DFT results

When an isolated slab with 8 metal-atom layers built from bulk P21/c HfO<sub>2</sub> in the (110) orientation (+1.5% in-plane biaxial strain, unpassivated) is calculated with r2SCAN+rVV10 (remark: not checked against measurements), the interlayer spacing between cation layers 1 and 2 (numbered from the surface, averaged over both faces) is 1.214 Å, the interlayer spacing between cation layers 2 and 3 (numbered from the surface, averaged over both faces) is 2.260 Å, the interlayer spacing between cation layers 3 and 4 (numbered from the surface, averaged over both faces) is 1.390 Å and the interlayer spacing between cation layers 4 and 5 (numbered from the surface, averaged over both faces) is 2.165 Å.